DFT results

Formula & Case & Functional & Remark & Log10 of the prefactor of the reaction from the adsorbed state in s⁻¹ (250 °C) & Log10 of the rate constant of the reaction from the adsorbed state in s⁻¹ (250 °C) \\
\hline
non-crystalline SiO$_{2}$ with 4.1 surface OH groups per square nanometer & reaction O-H* + SiH3Cl → O-SiH2Cl* + H2, surface cell area 1.45 nm², p = 10 Pa & transition-state theory on r2SCAN+rVV10 & this method missed its lab check on sticking probabilities; one patch of a glass that a learned potential made; the slab has a lower form; with estimated vibrations & 11.6 & 0.7 \\